Calculated properties

[B3LYP-D4/C-PCM with 12 explicit outer waters] monoanion [VOCl(OH)₂(H₂O)]⁻ in water solution, trigonal bipyramidal, doublet: mean bond length from V to Cl = 2.412 Å, mean bond length from V to oxo = 1.624 Å, mean bond length from V to hydroxide = 1.899 Å, mean bond length from V to water = 2.059 Å, number of hydrogen bonds donated to the outer waters = 3, number of hydrogen bonds accepted from the outer waters = 7
[B3LYP-D4/C-PCM with 12 explicit outer waters] VOCl₂(OH)₂²⁻ (aq), trigonal bipyramidal, doublet: mean bond length from V to Cl = 2.441 Å, mean bond length from V to oxo = 1.633 Å, mean bond length from V to hydroxide = 1.895 Å, number of hydrogen bonds donated to the outer waters = 0.00, number of hydrogen bonds accepted from the outer waters = 8
[B3LYP-D4/C-PCM with 12 explicit outer waters] [VOCl(OH)(H₂O)₃]⁺(aq), octahedral, S = 0: mean bond length from V to Cl = 2.370 Å, mean bond length from V to oxo = 1.570 Å, mean bond length from V to hydroxide = 1.743 Å, mean bond length from V to water = 2.117 Å, number of hydrogen bonds donated to the outer waters = 6, number of hydrogen bonds accepted from the outer waters = 3